Calculated properties

K$_3$Cd$_3$OCl$_8$ [P1], short dopant–dopant distance by PBEsol -> minimum O–O separation 2.155 angstrom